DFT results

Within PBE0@PBE, a free-standing 2D crystal of WMoS4 is found to have a calculated bandgap energy of 3.05 eV.
BaCo2AsPO8 (space group R3) ((0001) in-plane biaxial strain of -3%) was studied in PBE, where its cell volume per atom equals 12.8 Å³/atom.
Within PBE, Li2Pd4BiAsO8 (space group P4mm) is found to have a cell length a of 6.922 Å, a c of 4.425 Å, a crystallographic density Dx of 6.669 g/cc and an avg. NN distance rNN of 2.000 Å.
K2TaVO6 (space group Fm-3m) was studied in HSE06, where its calculated bandgap energy equals 1.80 eV.